Calculated properties

* Ba2Pt2H in Pmmn, no. 59: DFT (r2SCAN) volume 26.9 Å³/atom
* C40 VSi2 in P6222: DFT (r2SCAN) (remark: the magnetic order is undecided) magnetic moment 0.06 μB/atom